DFT results

[HSE06+D3(BJ)] C12H8Br2AgN4 in P-1, on the lattice of C12H8Br2CuN4 (remark: doubtful: a missing or small moment may come from starting with too little spin, or none): mean density of states in a window of roughly ±0.4 eV centred on EF = 0.104 states/eV per atom
[HSE06] Cu5Au5Sn2 in P2, at 7.5 GPa: mean density of states in a window of roughly ±0.4 eV centred on EF = 0.225 states/eV per atom
[PBEsol] Ag₂ZnSnS₂Te₂ in Ama2: mean density of states in a window of roughly ±0.4 eV centred on EF = 0.360 states/eV per atom, E − E(Fmm2 ordering) = 48.17 meV per atom
[LDA] CoNi4Ru2Si4 in P3m1: mean density of states in a window of roughly ±0.4 eV centred on EF = 0.743 states/eV per atom